According to DFT (r2SCAN), tetragonal WPd2Cu (space group P4/mmm) has an interband ε2 at 3 eV of 22 and an interband ε2 at 5 eV of 7.1.
According to r2SCAN + SOC, orthorhombic SrZn2As2 (space group Pnma) has a spin splitting ΔEVB of 0.00 meV, a VB spin-splitting coefficient α of 0.00 eV Å, a spin-splitting energy ΔE (CB) of 0.00 meV and a k-linear conduction-band spin-splitting coefficient of 0.00 eV Å.